DFT results

Compound; Case; Functional; Remark; Result
gas-phase ligand exchange between SiH(CH2CH3)2(CH3) and Zn(C2H5)2 to form SiH(CH2CH3)3 and Zn(C2H5)(CH3); -; ωB97M-V//ωB97X-D3(BJ); not checked against measurements; activation enthalpy at 298 K (from separated reactants, singlet path) 177.9 kJ/mol
hydroxylated MgO(111) surface (13.1 bridging OH per nm²) after substitution of 13.1 OH per nm² with Br; 0.92 nm² supercell; r2SCAN+rVV10; a rebuilt layer, which a real surface needn't reach; "mean Bader charge (added Br bonded to 2 Mg) -0.84 e; mean Br-Mg bond length (added Br bonded to 2 Mg) 2.508 Å"
amorphous In-Ga oxide (In:Ga = 1:2); "In atom (with a share of the trapped electrons; neighbours O at 2.12, 2.18, 2.20 and 2.26 Å; nearest metal In at 2.92 Å; 3.71 Å from the defect) at interstitial H (charge -1; as a hydroxyl; nearest metals In at 2.5 Å, In at 2.5 Å, In at 2.5 Å, Ga at 2.9 Å and Ga at 3.1 Å)"; LAK on r2SCAN geometries; "such values missed their lab check, which had only other elements; a learned potential made the glass; metals trap two of the electrons, and in HSE06 such forms are almost never as stable as charge +1; includes a lasting rearrangement of the glass"; "quadrupole coupling C_Q of ¹¹⁵In -202 MHz; field-gradient asymmetry η 0.77"
a shorted capacitor of wurtzite Al0.67Sc0.33N (0001) between Ti-ended TiN(111) electrodes; 8 cation planes thick, ordered alloy with zigzag chains of the rarer cation, rock-salt TiN strained to fit the film, abrupt single-domain model, with Sc in place of all the outermost cations at its top interface; LDA on r2SCAN+rVV10 geometries; "not checked against measurements; the electrode is strained by up to 5.6%; carriers spilled into the film in r2SCAN+rVV10, so barriers and fields reflect a pinned band edge, not the interface"; difference between the polarities in the two interfaces' mean electron barrier (polarized up minus down) 0.25 eV
Au on Cu's site in amorphous Cu50Zr50; mean over sites; r²SCAN; "not checked against measurements; a learned potential made the glass; some hops end in hardly any well; sites were chosen for an easy hop of the host's atom"; barrier to hop into a neighbouring Cu vacancy 0.85 eV
amorphous In-Ga oxide (In:Ga = 1:5); "O atom (bonded to 1 In and 2 Ga; 2.87 Å from the defect) at an O vacancy (charge 0; the missing O was bonded to 3 Ga; nearest metals Ga at 1.4 Å, Ga at 1.7 Å, Ga at 2.8 Å, Ga at 3.1 Å and Ga at 3.3 Å)"; r²SCAN; "not checked against measurements; a learned potential made the glass; includes a lasting rearrangement of the glass; with the core hole its sign may differ"; "initial-state O 1s binding-energy shift (relative to its element's mean in the defect-free film) 0.11 eV; initial-state O 1s binding-energy shift (relative to the same atom without the defect) 0.08 eV"
amorphous InGaZn4O7 with an amorphous Al2O3 overlayer; "O atom (bonded to 1 Ga at 1.89 Å and 3 Zn at 1.91 to 2.08 Å; 2.9 Å from the defect's centre; 3.8 Å into the amorphous InGaZn4O7 from the interface) at an O vacancy (charge 0; 1.0 Å into the amorphous InGaZn4O7 from the interface) in a stack"; r2SCAN ΔSCF on HSE06 geometries; "atoms' shifts narrowly missed their lab check; one small model of the interface; includes a wider rearrangement of the stack; atoms move off their sites"; core-level O 1s binding-energy shift (relative to the mean line inside the amorphous InGaZn4O7 without the defect) 0.44 eV
SiO2/Si(001) (model 2); Si dangling bond (backed by three Si, a centre of the Pb family) near the interface, 1.1 Å into the Si from interface 1, total charge -1, reaction: Si-H → H in one of that atom's back bonds; r2SCAN + transition-state theory with a kT/h prefactor; "one path at one site in one model; a carrier stays in the bands, so the reacting atoms have another charge; the same calculation in HSE06 missed its lab check"; "log10 of the zero-point-corrected forward rate per second (at 125 °C) -7.2; log10 of the zero-point-corrected forward rate per second (at 400 °C) 1.2; log10 of the zero-point-corrected reverse rate per second (at 125 °C) 10.6; log10 of the zero-point-corrected reverse rate per second (at 400 °C) 11.8"
unpassivated germanium (100) in the p(2×2) tilted-dimer structure; "surface Ge atom (bonded to 3 Ge, and to O of the adsorbate; 0.4 Å below the adsorbate-free surface's top heavy atom) beside the adsorbed product of the step H2O → OH* + H* (H2O dissociates at a bond to H), adsorption density 0.78 nm⁻²"; r2SCAN+rVV10; the product may have lower forms; "shortest bond length Ge-Ge 2.45 Å; longest bond length Ge-Ge 2.51 Å; bond length Ge-O (to the adsorbate) 1.80 Å"
wurtzite AlN; N_{i}-Y_{Al} associate, charge +2, C1 symmetry, local vibrational mode: the only one, mainly a stretch of N-N; RPBE at r2SCAN's lattice; -; harmonic wavenumber 1695 cm-1
diamond (C); Tc_{C}, charge 0, spin 1/2, about D2d symmetry, nucleus: C with 3 C at 1.50 to 1.51 Å and 1 Tc at 1.83 Å, 1.83 Å from the atom with the most spin, mean of 4 alike; HSE06; -; "principal ¹³C hyperfine value (smallest in size) -13.8 MHz; principal ¹³C hyperfine value (middle in size) -15.6 MHz; principal ¹³C hyperfine value (largest in size) -16.1 MHz; core-polarization part of the isotropic ¹³C hyperfine coupling 2.78 MHz"
a-GaZnO (Ga:Zn = 1:1); "O atom (bonded to 1 Ga and 2 Zn; 3.15 Å from the defect) at an O vacancy holding two H (charge 0; as two H on metals; the missing O was bonded to 1 Ga and 2 Zn; nearest metals Ga at 1.8 Å, Zn at 2.0 Å, Zn at 2.1 Å, Zn at 2.8 Å and Zn at 3.7 Å)"; LAK on r2SCAN geometries; "such values missed their lab check; a learned potential made the glass"; quadrupole coupling C_Q of ¹⁷O 4.80 MHz